1. amorphous SiO2 surface with a coverage of 4.1 OH/nm², etch step (*O)3SiF + MeOH(g) → (*O)2SiF(OCH3) + *OH (MeOH breaking the Si-O back bond), cleavage of the 1.63 Å bond of the Si initially coordinated by F at 1.58 Å and O at 1.60, 1.61 and 1.63 Å, cell area 1.45 nm²: transition-state theory on HSE06-D3(BJ)//r2SCAN+rVV10 with a ωB97M-V cluster correction (remark: r2SCAN+rVV10 missed its lab check on barriers; one patch of a glass that a learned potential made; one site of one small amorphous model; the reference surface relaxed to a lower form; the surface is metastable, as it has a lower form) log₁₀ of the barrier-crossing rate (s⁻¹ per free site) from the gas phase at 25 °C and 1 Torr -13.3, log₁₀ of the barrier-crossing rate (s⁻¹ per free site) from the gas phase at 250 °C and 1 Torr -7.1, log₁₀ of the barrier-crossing rate (s⁻¹ per free site) from the gas phase at 600 °C and 1 Torr -3.6, log₁₀ of the surface reaction rate constant k (s⁻¹) from the adsorbed state at 25 °C -11.2, log₁₀ of the surface reaction rate constant k (s⁻¹) from the adsorbed state at 250 °C -1.1, log₁₀ of the surface reaction rate constant k (s⁻¹) from the adsorbed state at 600 °C 4.3
2. Si(001)-(2×1):H, reaction BCl3(g) + H* → BCl2* + HCl(g) (exchange with a surface group; the two bonds swap partners) at a surface Ge atom next to Si, 2.36 nm² supercell: transition-state theory on r2SCAN+rVV10 (remark: not checked against measurements) log10 r (r in s⁻¹ per free site), from the gas phase at 1 Torr and 400 °C -6.3, log10 r (r in s⁻¹ per free site), from the gas phase at 1 Torr and 600 °C -4.2, log10 r (r in s⁻¹ per free site), from the gas phase at 1 Torr and 800 °C -2.9, log10 r (r in s⁻¹ per free site), from the gas phase at 1 Torr and 1000 °C -2.0, log10 k (s⁻¹) for barrier crossing from the adsorbed state, 400 °C 2.6, log10 k (s⁻¹) for barrier crossing from the adsorbed state, 600 °C 4.8
3. Si(100)-(2×1) surface with every surface dimer terminated by one Cl per atom, etch step (*Si)2SiCl2 + Cl(g) → (*Si)SiCl3 + *Si• (Cl• breaking the Si-Si back bond; once the site has reacted with 1 Cl2), 1.18 nm² supercell: transition-state theory on HSE06-D3(BJ)//r2SCAN+rVV10 with a ωB97M-V cluster correction (remark: r2SCAN+rVV10 missed its lab check on barriers; includes the strain of a crowded layer; semilocal DFT tends to lower or remove radicals' barriers; the path was followed in a higher electronic state; the saddle may be that of another motion; without the halogen atom's spin-orbit coupling) log10 r (r in s⁻¹ per free site) from the gas phase at 1 Torr, 600 °C 4.6